[PET-OMAD-S (machine-learned potential)] cubic Mg7CaSe8 (F-43m, cubic): incompressibility = 45 GPa
[PBEsol] Ta3AsP2 (Fdd2): incompressibility = 210 GPa
[HSE06] TiPdIn (P63/mmc): incompressibility = 135 GPa
[PBEsol] tetragonal Al2RuCa (P4/mmm, tetragonal): incompressibility = 92 GPa
[HSE06] V4SiGe3 (R3): incompressibility = 183 GPa
[PET-OMAD-S (machine-learned potential)] T2-MgAl2C2 (P-3m1): incompressibility = 138 GPa
[PBEsol] trigonal SnTi2HfC4 (P3m1, trigonal): incompressibility = 153 GPa
[PBEsol] monoclinic Zn2SO (Pm, monoclinic): incompressibility = 104 GPa
[SevenNet-l3i5 (machine-learned potential)] Hf2Ni2GaSb (I-42d): incompressibility = 137 GPa
[rVV10] monoclinic ordered Hf0.5Ti0.5SeTe (Pm, monoclinic): incompressibility = 32 GPa
[LDA] Pb (Fm-3m): incompressibility = 53 GPa [experiment: bulk modulus = 45.8 GPa (cast)]
[LDA] monoclinic Sn2AgYS4 (P2/m, monoclinic): incompressibility = 75 GPa
[HSE06] Nb2CSb MAX phase: incompressibility = 191 GPa
[PBEsol] tetragonal MgCaSb (I4/mmm, tetragonal): incompressibility = 46 GPa
[PET-MAD-S 1.6 (machine-learned potential)] rhombohedral Zn3Ca2O5 (R-3m, rhombohedral): incompressibility = 143 GPa
[PBEsol] HfNb2N (P4/nmm): incompressibility = 210 GPa
[PBEsol] rhombohedral AgCu4Sr (R3m, rhombohedral): incompressibility = 76 GPa
[PBEsol] orthorhombic InZrSc2 (Pmmm, orthorhombic): incompressibility = 74 GPa
[LDA] rhombohedral SnPb2I6 (R-3m, rhombohedral): incompressibility = 17 GPa
[PBEsol] rhombohedral ordered Cd0.4Mg0.6S0.2Te0.8 (R3m, rhombohedral): incompressibility = 40 GPa
[HSE06] Ti2NiAu (P4mm): incompressibility = 160 GPa
[PET-OMat-S (machine-learned potential)] monoclinic Ni4CaS4O4 (C2/m, monoclinic) (remark: doubtful: it relaxed to a cell whose proportions differ from the given one's by over 8%): incompressibility = 63 GPa
[MACE-MPA-0 (machine-learned potential)] tetragonal SnAg2BeO4 (I-4, tetragonal): incompressibility = 93 GPa
[PBEsol] tetragonal LiPd2Pt (P4/mmm, tetragonal): incompressibility = 166 GPa